Simulation summary

r2SCAN predicts that v_Na^{0} in FrNaH2 in P4/nmm, no. 129 (32-atom host supercell) (remark: doubtful: the cell's symmetry or starting geometry may have kept it from a lower structure) has a mean outward shift of the defect site's first shell of neighbours of 0.313 Å and a largest shift of a host atom of 0.400 Å.
r2SCAN predicts that v_Hf^{0} in Hf6C in P-31m, no. 162 (28-atom host supercell) has a mean outward shift of the defect site's first shell of neighbours of 0.066 Å and a largest shift of a host atom of 0.114 Å.
r2SCAN gives W_Ru^{0} in WRuGe2 in Fm-3m, no. 225 (32-atom host supercell) a mean outward shift of the defect site's first shell of neighbours of 0.071 Å and a largest shift of a host atom of 0.189 Å.
r2SCAN predicts that a neutral vanadium-on-Ta antisite in VTaO4 in P2/c, no. 13 (24-atom host supercell) has a mean outward shift of the defect site's first shell of neighbours of -0.010 Å and a largest shift of a host atom of 0.117 Å.